Calculated properties

Q: What does r²SCAN+U give for Mg3NiO4 (Pm-3m)?
A: The formation energy per atom is -2.61 eV atom⁻¹.